DFT (r2SCAN) predicts that AgGa5 in I4/mcm, #140 (remark: without LO-TO splitting) has a highest phonon wavenumber at q = 0 (without LO–TO splitting) of 212 cm-1.
MS-B86bl predicts that Ca5Bi2O2 in P4/mmm, #123 has a harmonic mean of the directional hole effective masses of 0.205 m0.
DFT (r2SCAN) gives K2SrCdSb2 in P-4m2, #115 an average volume per atom of 37.0 Å³ per atom.
DFT (r2SCAN) predicts that Nb2Mn in I4/mmm, #139 has a density of states within about 0.2 eV of the Fermi energy of 0.479 states/eV per atom and a mean magnitude of the group velocity on the Fermi surface of 6.005 10⁵ m/s.